Relaxed structures from a DFT study of interstitial N at the C core of the Frank partial of vacancy type in SiC (P63mc)

They can include metastable forms and reference structures, such as a clean host or a free molecule. Learned potentials proposed many of the starting structures, and made any amorphous part.

The defect in the dipole's cell (C360NSi360, charge -3), relaxed in r2SCAN:
721
Lattice="15.9459 -19.0004 0.0069 16.0182 19.0004 0.1043 0 0 12.3107" pbc="T T T"
Si 21.264 -10.872 0.046
Si 19.475 -8.425 0.046
C 14.202 -6.492 0.042
C 21.254 -8.987 0.051
Si 24.8 -8.033 0.067
C 19.484 -6.54 0.06
Si 15.986 -5.926 0.055
Si 21.24 -5.855 0.065
C 16.036 -4.059 0.08
C 21.255 -3.996 0.076
C 10.73 -3.743 0.056
Si 17.799 -3.432 0.082
Si 12.558 -3.343 0.083
Si 22.994 -3.303 0.071
C 17.871 -1.563 0.103
Si 16.133 -0.933 0.118
Si 21.352 -0.897 0.095
C 16.104 0.93 0.134
C 21.235 0.92 0.124
Si 19.521 1.544 0.118
C 8.931 2.826 0.098
C 14.279 3.406 0.129
C 19.483 3.419 0.106
Si 10.689 3.712 0.128
Si 21.252 3.966 0.099
Si 16.02 4.051 0.115
C 10.671 5.589 0.1
Si 7.113 5.754 0.061
C 21.274 5.839 0.091
C 16.002 5.928 0.1
Si 12.443 6.364 0.101
Si 17.767 6.565 0.094
C 7.125 7.663 0.063
C 12.464 8.248 0.088
C 17.766 8.461 0.084
Si 10.657 8.682 0.081
Si 15.99 9.076 0.085
C 10.664 10.565 0.069
C 12.701 -1.519 0.155
Si 10.986 -0.869 0.194
C 10.956 0.914 0.238
Si 14.368 1.543 0.159
Si 9.023 0.916 0.295
C 8.019 -3.377 1.431
C 4.417 -0.328 1.444
Si 6.169 0.413 1.434
C 16.776 -16.747 1.505
C 18.611 -14.185 1.539
C 13.236 -14.036 1.526
Si 15.029 -13.487 1.533
C 9.731 -11.106 1.531
Si 13.287 -10.825 1.546
C 7.947 -8.4 1.512
Si 11.518 -8.159 1.544
C 6.17 -5.688 1.493
Si 7.984 -5.257 1.481
C 2.636 -2.896 1.474
Si 4.47 -2.292 1.455
Si 0.777 0.328 1.473
Si 2.651 2.891 1.502
Si 20.396 -13.49 1.56
C 15.045 -11.567 1.552
C 20.397 -11.566 1.579
Si 18.605 -10.984 1.567
C 18.599 -9.087 1.58
C 13.271 -8.934 1.557
C 23.927 -8.742 1.604
Si 16.831 -8.451 1.575
Si 22.121 -8.296 1.595
C 16.848 -6.564 1.592
C 22.121 -6.431 1.603
C 11.53 -6.282 1.557
Si 18.614 -5.929 1.6
Si 13.345 -5.837 1.582
Si 23.869 -5.699 1.606
C 18.65 -4.061 1.617
C 13.408 -3.991 1.617
C 23.846 -3.885 1.609
Si 15.188 -3.417 1.623
Si 20.401 -3.395 1.618
Si 9.832 -3.04 1.594
Si 25.49 -2.951 1.609
C 29.114 -2.933 1.605
C 20.487 -1.542 1.633
Si 24.22 -1.066 1.605
Si 18.732 -0.93 1.641
C 30.895 -0.304 1.595
C 25.29 0.467 1.581
Si 27.186 0.526 1.598
C 6.26 2.384 1.563
C 27.372 2.522 1.613
Si 29.183 3.024 1.616
Si 8.009 3.3 1.624
C 22.093 3.349 1.638
Si 23.88 3.78 1.616
Si 18.638 4.048 1.645
C 8.017 5.22 1.614
C 23.933 5.639 1.62
C 13.36 5.835 1.642
C 18.635 5.929 1.634
Si 25.752 5.992 1.627
Si 9.767 6.091 1.632
Si 15.117 6.531 1.637
Si 20.417 6.494 1.629
C 9.795 7.98 1.622
Si 7.981 8.38 1.604
C 15.119 8.421 1.626
C 20.416 8.383 1.621
Si 23.993 8.709 1.623
Si 13.326 8.939 1.624
Si 18.657 9.072 1.621
C 13.319 10.841 1.612
C 18.644 10.974 1.611
Si 11.51 11.305 1.608
Si 22.204 11.405 1.611
Si 16.862 11.633 1.611
C 11.498 13.22 1.603
C 16.847 13.556 1.602
Si 13.219 14.094 1.602
Si 18.646 14.178 1.595
Si 14.974 16.758 1.592
C 15.279 -1.554 1.658
Si 13.55 -0.918 1.684
C 13.535 0.924 1.703
C 18.668 0.929 1.657
Si 11.777 1.489 1.737
Si 22.19 1.48 1.67
Si 16.942 1.56 1.666
C 11.656 3.311 1.673
C 16.884 3.439 1.654
Si 13.389 3.98 1.662
C 9.954 -1.212 1.766
C 8.75 -0.113 1.99
C 7.269 -0.579 2.554
Si 7.181 -2.517 2.891
C 14.041 -16.69 3.048
Si 15.865 -16.096 3.049
C 8.843 -5.974 3.033
Si 5.319 -4.951 3.023
C 5.347 -3.006 2.994
C 1.69 -0.32 3.011
Si 3.51 0.32 2.988
C 3.554 2.259 3.045
C 15.911 -14.167 3.07
Si 17.706 -13.546 3.081
Si 12.38 -13.301 3.068
C 17.717 -11.626 3.101
C 12.387 -11.385 3.082
Si 15.942 -10.965 3.095
Si 21.262 -10.871 3.126
Si 10.636 -10.58 3.073
C 15.939 -9.071 3.109
C 21.254 -8.986 3.13
C 10.605 -8.69 3.078
Si 14.181 -8.368 3.101
Si 19.476 -8.424 3.123
Si 24.8 -8.033 3.145
Si 8.851 -7.867 3.053
C 14.203 -6.492 3.119
C 19.485 -6.54 3.137
C 24.803 -6.165 3.145
Si 15.987 -5.927 3.132
Si 21.241 -5.855 3.143
Si 10.67 -5.587 3.094
Si 26.522 -5.251 3.148
C 10.722 -3.728 3.132
Si 22.995 -3.302 3.148
C 26.493 -3.327 3.148
Si 28.161 -2.323 3.144
C 23.152 -1.418 3.148
C 28.078 -0.271 3.138
Si 29.956 0.353 3.139
Si 24.45 1.26 3.112
Si 5.356 2.98 3.078
C 5.358 4.92 3.106
Si 7.11 5.755 3.144
C 7.124 7.663 3.142
C 10.664 10.565 3.147
Si 14.175 11.554 3.15
Si 19.542 11.583 3.149
C 14.15 13.494 3.142
C 19.532 13.505 3.136
Si 15.931 14.189 3.139
C 15.906 16.116 3.131
Si 17.727 16.754 3.118
C 16.037 -4.059 3.156
C 21.256 -3.996 3.154
Si 17.8 -3.432 3.159
Si 12.556 -3.344 3.158
C 17.872 -1.562 3.179
C 12.694 -1.519 3.226
Si 16.135 -0.933 3.192
Si 21.352 -0.897 3.172
C 16.103 0.931 3.206
C 21.235 0.92 3.201
Si 14.367 1.546 3.228
Si 19.522 1.544 3.195
C 8.969 2.853 3.182
C 24.707 3.099 3.151
Si 26.539 3.316 3.155
C 14.279 3.408 3.203
C 19.483 3.42 3.183
Si 10.717 3.733 3.203
Si 21.252 3.966 3.177
Si 16.021 4.053 3.191
C 26.605 5.247 3.165
C 10.679 5.599 3.178
C 21.273 5.839 3.169
C 16.003 5.929 3.177
Si 23.074 6.313 3.161
Si 12.449 6.369 3.178
Si 17.768 6.565 3.172
C 23.075 8.194 3.161
C 12.465 8.251 3.166
C 17.766 8.461 3.162
Si 10.658 8.682 3.159
Si 21.322 8.945 3.159
Si 15.991 9.076 3.162
C 21.305 10.839 3.152
C 15.976 10.981 3.152
Si 10.98 -0.882 3.268
C 11.028 0.908 3.321
Si 9.206 0.998 3.408
Si 6.332 0.243 4.324
Si 7.978 -5.23 4.546
C 8.003 -3.323 4.484
Si 4.461 -2.302 4.526
C 4.473 -0.348 4.47
C 16.77 -16.747 4.587
C 18.607 -14.184 4.62
C 13.234 -14.036 4.604
Si 15.027 -13.486 4.612
Si 20.391 -13.486 4.644
C 15.043 -11.566 4.63
C 9.73 -11.106 4.609
Si 18.604 -10.982 4.646
Si 13.286 -10.825 4.624
C 13.27 -8.934 4.634
C 7.946 -8.399 4.59
Si 11.517 -8.157 4.621
C 11.53 -6.278 4.631
C 6.17 -5.679 4.568
C 2.631 -2.9 4.552
Si 0.771 0.327 4.557
C 6.325 2.313 4.574
Si 2.643 2.891 4.584
C 20.395 -11.564 4.66
C 18.599 -9.086 4.658
C 23.927 -8.742 4.682
Si 16.832 -8.45 4.652
Si 22.122 -8.294 4.672
C 16.849 -6.564 4.669
C 22.122 -6.43 4.681
Si 18.615 -5.929 4.677
Si 13.347 -5.837 4.658
Si 23.87 -5.699 4.684
C 18.651 -4.061 4.693
C 13.409 -3.99 4.691
C 23.846 -3.885 4.687
Si 15.19 -3.417 4.698
Si 20.402 -3.395 4.695
Si 9.825 -3.021 4.666
Si 25.49 -2.95 4.687
C 29.114 -2.934 4.683
C 15.282 -1.555 4.731
C 20.489 -1.542 4.709
Si 24.219 -1.066 4.683
Si 18.735 -0.93 4.717
C 30.892 -0.305 4.677
C 25.289 0.467 4.66
Si 27.185 0.526 4.677
C 18.668 0.93 4.733
Si 22.189 1.48 4.748
Si 16.942 1.561 4.741
C 27.371 2.522 4.691
Si 29.182 3.024 4.694
Si 8.029 3.304 4.7
C 22.092 3.349 4.716
C 16.884 3.44 4.731
Si 23.88 3.779 4.694
Si 13.399 3.985 4.74
Si 18.638 4.048 4.722
C 8.022 5.22 4.691
C 23.932 5.638 4.698
C 13.364 5.839 4.72
C 18.635 5.929 4.712
Si 25.752 5.992 4.705
Si 9.771 6.094 4.711
Si 15.12 6.533 4.715
Si 20.417 6.494 4.707
C 9.795 7.981 4.7
Si 7.981 8.38 4.682
C 15.121 8.422 4.704
C 20.416 8.383 4.7
Si 23.992 8.709 4.701
Si 13.327 8.941 4.702
Si 18.657 9.072 4.699
C 13.319 10.842 4.691
C 18.644 10.974 4.69
Si 11.511 11.305 4.686
Si 22.206 11.409 4.688
Si 16.861 11.632 4.689
C 11.498 13.22 4.681
C 16.845 13.555 4.68
Si 13.219 14.094 4.681
Si 18.644 14.175 4.673
Si 14.972 16.757 4.672
C 9.956 -1.189 4.839
Si 13.555 -0.918 4.756
C 13.558 0.924 4.781
Si 11.818 1.499 4.83
C 11.668 3.316 4.751
C 8.766 -0.073 5.066
C 7.292 -0.56 5.66
Si 7.195 -2.506 5.984
Si 3.56 0.315 6.045
C 14.039 -16.69 6.127
Si 15.862 -16.095 6.129
C 15.909 -14.167 6.148
Si 12.379 -13.3 6.146
Si 10.635 -10.579 6.149
Si 8.849 -7.859 6.126
C 8.84 -5.958 6.102
Si 5.322 -4.944 6.102
C 5.355 -2.997 6.069
C 1.717 -0.32 6.079
C 3.575 2.25 6.107
Si 5.392 2.928 6.122
Si 17.703 -13.545 6.158
C 17.714 -11.626 6.179
C 12.386 -11.384 6.159
Si 15.941 -10.965 6.173
Si 21.263 -10.868 6.201
C 15.939 -9.07 6.186
C 21.255 -8.984 6.207
C 10.603 -8.687 6.153
Si 14.182 -8.368 6.178
Si 19.476 -8.423 6.201
Si 24.801 -8.032 6.223
C 14.205 -6.493 6.194
C 19.485 -6.539 6.215
C 24.804 -6.164 6.223
Si 15.988 -5.927 6.209
Si 21.241 -5.855 6.221
Si 10.67 -5.582 6.165
Si 26.522 -5.251 6.226
C 16.04 -4.06 6.231
C 21.255 -3.995 6.232
C 10.723 -3.721 6.199
Si 17.802 -3.432 6.235
Si 12.56 -3.343 6.23
Si 22.994 -3.302 6.226
C 26.494 -3.327 6.226
Si 28.161 -2.322 6.222
C 23.152 -1.418 6.227
Si 21.351 -0.897 6.25
C 28.078 -0.271 6.217
Si 29.956 0.353 6.219
Si 24.449 1.26 6.19
C 24.707 3.099 6.228
Si 26.538 3.316 6.233
C 5.37 4.894 6.165
C 26.605 5.248 6.243
Si 7.112 5.75 6.219
C 21.273 5.839 6.246
Si 23.074 6.313 6.238
C 7.124 7.661 6.218
C 23.074 8.193 6.238
C 12.466 8.252 6.244
C 17.767 8.462 6.24
Si 10.658 8.683 6.237
Si 21.322 8.947 6.237
Si 15.991 9.076 6.241
C 10.665 10.565 6.225
C 21.306 10.842 6.229
C 15.976 10.981 6.231
Si 14.176 11.554 6.228
Si 19.543 11.585 6.227
C 14.151 13.495 6.221
C 19.535 13.508 6.214
Si 15.933 14.19 6.218
C 15.91 16.118 6.209
Si 17.733 16.755 6.198
C 17.877 -1.563 6.254
C 12.706 -1.519 6.297
Si 10.998 -0.877 6.341
Si 16.141 -0.933 6.266
C 16.111 0.931 6.285
C 21.234 0.92 6.279
Si 14.38 1.547 6.309
Si 19.52 1.544 6.273
C 8.981 2.858 6.26
C 14.283 3.409 6.282
C 19.482 3.419 6.261
Si 10.725 3.737 6.283
Si 21.251 3.965 6.255
Si 16.024 4.053 6.27
C 10.682 5.601 6.256
C 16.004 5.93 6.256
Si 12.452 6.371 6.257
Si 17.769 6.566 6.25
C 11.049 0.913 6.394
Si 9.231 1.011 6.497
Si 6.353 0.252 7.392
C 4.497 -0.344 7.546
C 6.175 -5.674 7.646
Si 7.983 -5.225 7.625
C 8.015 -3.32 7.566
C 2.641 -2.896 7.631
Si 4.475 -2.296 7.607
Si 0.792 0.328 7.631
C 6.336 2.31 7.64
C 16.779 -16.747 7.659
C 18.61 -14.186 7.69
C 13.234 -14.035 7.682
Si 15.027 -13.486 7.69
Si 20.394 -13.488 7.705
C 15.043 -11.566 7.707
C 20.395 -11.564 7.728
C 9.731 -11.105 7.686
Si 18.604 -10.982 7.721
Si 13.286 -10.825 7.701
C 18.599 -9.085 7.735
C 13.272 -8.934 7.711
C 7.946 -8.399 7.664
Si 16.831 -8.45 7.73
Si 11.519 -8.159 7.695
C 16.848 -6.564 7.747
C 11.533 -6.281 7.701
Si 13.349 -5.839 7.732
Si 9.838 -3.024 7.74
C 25.289 0.467 7.737
Si 2.655 2.888 7.653
Si 14.977 16.759 7.75
C 23.927 -8.741 7.758
Si 22.122 -8.294 7.75
C 22.121 -6.43 7.759
Si 18.614 -5.929 7.755
Si 23.87 -5.699 7.762
C 18.65 -4.06 7.772
C 13.415 -3.993 7.762
C 23.846 -3.885 7.765
Si 15.195 -3.418 7.773
Si 20.402 -3.395 7.773
Si 25.49 -2.95 7.765
C 29.117 -2.932 7.761
C 15.294 -1.556 7.803
C 20.487 -1.542 7.788
Si 24.219 -1.066 7.761
Si 13.572 -0.92 7.828
Si 18.733 -0.931 7.796
C 30.903 -0.304 7.752
Si 27.185 0.526 7.754
C 18.668 0.929 7.813
Si 22.188 1.48 7.825
Si 16.942 1.56 7.823
C 27.371 2.523 7.769
Si 29.182 3.025 7.772
Si 8.032 3.298 7.78
C 11.67 3.316 7.832
C 22.092 3.349 7.794
C 16.883 3.439 7.811
Si 23.88 3.78 7.772
Si 13.4 3.984 7.821
Si 18.637 4.048 7.801
C 8.024 5.217 7.768
C 23.932 5.639 7.776
C 13.365 5.838 7.798
C 18.635 5.929 7.79
Si 25.752 5.992 7.783
Si 9.771 6.093 7.79
Si 15.121 6.533 7.794
Si 20.417 6.494 7.785
C 9.796 7.981 7.777
Si 7.982 8.381 7.759
C 15.121 8.422 7.782
C 20.416 8.384 7.777
Si 23.992 8.71 7.776
Si 13.327 8.941 7.781
Si 18.657 9.073 7.777
C 13.32 10.842 7.769
C 18.645 10.976 7.768
Si 11.511 11.306 7.764
Si 22.207 11.412 7.766
Si 16.862 11.634 7.767
C 11.498 13.22 7.759
C 16.849 13.557 7.758
Si 13.22 14.095 7.759
Si 18.649 14.179 7.752
C 9.992 -1.196 7.903
C 13.566 0.922 7.858
Si 11.828 1.499 7.912
C 8.802 -0.086 8.101
C 7.354 -0.55 8.681
Si 7.217 -2.48 9.075
Si 3.586 0.322 9.129
C 14.043 -16.69 9.203
Si 15.868 -16.095 9.203
C 15.913 -14.167 9.224
Si 17.709 -13.547 9.233
Si 12.38 -13.3 9.223
C 12.387 -11.385 9.237
Si 15.942 -10.965 9.25
Si 10.637 -10.58 9.227
C 10.607 -8.689 9.23
Si 8.853 -7.867 9.2
C 8.85 -5.977 9.171
Si 10.677 -5.595 9.236
Si 5.331 -4.935 9.182
C 5.374 -2.985 9.151
C 1.733 -0.317 9.158
C 3.58 2.257 9.178
Si 5.385 2.964 9.18
C 5.363 4.919 9.225
C 17.717 -11.627 9.255
Si 21.263 -10.871 9.276
C 15.939 -9.07 9.264
C 21.254 -8.986 9.284
Si 14.181 -8.367 9.256
Si 19.475 -8.424 9.279
Si 24.801 -8.032 9.3
C 14.202 -6.491 9.273
C 19.484 -6.54 9.293
C 24.804 -6.164 9.301
Si 15.986 -5.926 9.288
Si 21.24 -5.855 9.298
Si 26.522 -5.251 9.304
C 16.037 -4.059 9.312
C 21.255 -3.996 9.31
C 10.743 -3.742 9.264
Si 17.8 -3.432 9.314
Si 12.572 -3.35 9.303
Si 22.994 -3.302 9.304
C 26.494 -3.326 9.303
Si 28.162 -2.322 9.299
C 17.873 -1.563 9.335
C 23.151 -1.418 9.304
Si 16.135 -0.934 9.349
Si 21.351 -0.897 9.328
C 28.08 -0.27 9.293
Si 29.961 0.354 9.293
Si 24.449 1.26 9.268
C 8.975 2.838 9.341
C 24.707 3.099 9.306
Si 26.538 3.316 9.311
C 19.482 3.419 9.34
Si 21.251 3.965 9.333
Si 16.021 4.052 9.35
C 26.605 5.248 9.321
C 10.68 5.595 9.334
Si 7.11 5.758 9.292
C 21.273 5.839 9.324
C 16.003 5.928 9.334
Si 23.074 6.314 9.316
Si 12.449 6.368 9.335
Si 17.768 6.566 9.328
C 7.124 7.665 9.293
C 23.075 8.195 9.315
C 12.465 8.25 9.321
C 17.766 8.462 9.318
Si 10.658 8.683 9.315
Si 21.323 8.947 9.314
Si 15.991 9.076 9.319
C 10.665 10.565 9.302
C 21.308 10.842 9.306
C 15.977 10.982 9.308
Si 14.177 11.555 9.306
Si 19.546 11.589 9.305
C 14.153 13.496 9.298
C 19.542 13.513 9.292
Si 15.936 14.192 9.296
C 15.915 16.121 9.287
Si 17.744 16.758 9.277
C 12.739 -1.528 9.364
Si 11.044 -0.887 9.399
C 16.106 0.93 9.367
C 21.234 0.92 9.358
Si 14.371 1.544 9.396
Si 19.521 1.543 9.352
C 14.279 3.406 9.364
Si 10.718 3.726 9.364
C 11.054 0.903 9.466
Si 9.23 0.972 9.558
C 8.054 -3.382 10.623
Si 6.363 0.322 10.595
C 16.781 -16.746 10.736
C 7.949 -8.399 10.742
C 6.178 -5.679 10.724
Si 7.996 -5.256 10.691
C 2.651 -2.891 10.711
Si 4.499 -2.281 10.691
C 4.507 -0.332 10.654
Si 0.79 0.328 10.704
C 6.301 2.417 10.689
Si 2.659 2.889 10.728
C 18.614 -14.186 10.768
C 13.236 -14.035 10.759
Si 15.029 -13.486 10.766
Si 20.4 -13.494 10.784
C 15.045 -11.567 10.785
C 20.398 -11.568 10.809
C 9.732 -11.105 10.764
Si 18.606 -10.984 10.799
Si 13.287 -10.825 10.779
C 18.599 -9.087 10.813
C 13.271 -8.934 10.79
C 23.927 -8.742 10.836
Si 16.831 -8.451 10.808
Si 22.121 -8.296 10.827
Si 11.518 -8.159 10.775
C 16.848 -6.564 10.825
C 22.121 -6.431 10.836
C 11.53 -6.281 10.785
Si 18.614 -5.929 10.833
Si 13.346 -5.837 10.814
Si 23.869 -5.699 10.839
C 13.408 -3.99 10.849
C 23.846 -3.885 10.842
Si 9.873 -3.066 10.808
Si 25.49 -2.951 10.842
C 29.116 -2.932 10.838
Si 24.219 -1.066 10.838
C 30.902 -0.303 10.827
C 25.29 0.467 10.814
Si 27.186 0.526 10.831
C 27.373 2.523 10.846
Si 29.183 3.025 10.849
Si 8.008 3.314 10.847
Si 23.88 3.78 10.849
C 8.024 5.23 10.839
Si 7.982 8.38 10.836
C 13.319 10.841 10.846
C 18.646 10.976 10.845
Si 11.511 11.306 10.841
Si 22.207 11.41 10.844
Si 16.863 11.635 10.845
C 11.498 13.22 10.836
C 16.851 13.559 10.835
Si 13.22 14.095 10.836
Si 18.653 14.184 10.829
Si 14.977 16.759 10.825
C 18.649 -4.061 10.85
Si 15.189 -3.417 10.856
Si 20.401 -3.395 10.851
C 15.283 -1.555 10.89
C 20.487 -1.542 10.866
C 10.086 -1.257 10.943
Si 13.554 -0.922 10.92
Si 18.732 -0.931 10.875
C 13.545 0.92 10.945
C 18.667 0.929 10.891
Si 22.189 1.48 10.903
Si 16.941 1.559 10.902
C 11.658 3.307 10.914
C 22.093 3.349 10.871
C 16.884 3.438 10.888
Si 13.389 3.979 10.901
Si 18.637 4.048 10.879
C 23.933 5.639 10.853
C 13.361 5.835 10.877
C 18.635 5.928 10.868
Si 25.752 5.993 10.86
Si 9.768 6.093 10.866
Si 15.117 6.531 10.871
Si 20.416 6.494 10.862
C 9.796 7.982 10.854
C 15.119 8.421 10.859
C 20.416 8.384 10.854
Si 23.993 8.71 10.854
Si 13.326 8.939 10.858
Si 18.657 9.073 10.854
Si 11.791 1.485 11.008
C 8.9 -0.268 11.127
C 7.538 -0.849 11.582
Si 7.258 -2.602 12.134
C 5.379 -2.994 12.235
C 1.713 -0.317 12.235
Si 3.551 0.326 12.205
C 14.043 -16.69 12.279
Si 15.868 -16.096 12.28
C 15.913 -14.167 12.302
Si 17.709 -13.547 12.311
Si 12.381 -13.301 12.301
C 17.718 -11.627 12.333
C 12.388 -11.385 12.315
Si 15.943 -10.966 12.328
Si 10.637 -10.58 12.305
C 15.939 -9.071 12.341
C 10.606 -8.689 12.31
Si 14.181 -8.368 12.334
Si 8.852 -7.867 12.283
C 8.844 -5.976 12.261
Si 10.672 -5.596 12.327
Si 5.327 -4.945 12.261
N 6.991 0.363 12.256
Si 24.45 1.26 12.345
C 3.573 2.259 12.264
Si 5.382 2.96 12.273
C 5.368 4.911 12.324
Si 17.737 16.757 12.35
C 24.803 -6.165 12.378
Si 26.522 -5.251 12.381
C 26.494 -3.327 12.38
Si 28.162 -2.322 12.376
C 23.152 -1.418 12.382
C 28.079 -0.271 12.37
Si 29.959 0.354 12.369
C 24.708 3.099 12.384
Si 26.539 3.316 12.388
C 26.606 5.248 12.398
Si 23.075 6.313 12.393
C 23.076 8.194 12.393
Si 21.322 8.945 12.391
C 21.307 10.839 12.383
C 15.976 10.981 12.385
Si 14.176 11.554 12.383
Si 19.545 11.586 12.382
C 14.152 13.495 12.375
C 19.539 13.509 12.37
Si 15.934 14.191 12.372
C 15.911 16.119 12.363
